Simulation summary

Ga2TeSeS in #9
functional: r²SCAN+rVV10
occupied Te 5p band center relative to the valence band maximum: -2.37 eV
Se 4p orbital occupancy per atom: 4.4
occupied Se 4p band center relative to the valence band maximum: -2.79 eV
S 3p orbital occupancy per atom: 4.6
occupied S 3p band center relative to the valence band maximum: -2.22 eV

CsSbS2 in #14
functional: r²SCAN+rVV10
occupied S 3p band center relative to the valence band maximum: -1.94 eV

Li8NpTe6 in #148
functional: r²SCAN+rVV10
occupied Te 5p band center relative to the valence band maximum: -1.33 eV

CeCd3P3 in #194
functional: r2SCAN meta-GGA
occupied P 3p band center relative to the valence band maximum: -2.69 eV